Computed values

formula, symmetry, functional, N(E) within ~0.2 eV of E_F [states/eV per atom]
Hf₃Ta₂N₅, C2/m, r2SCAN meta-GGA, 0.276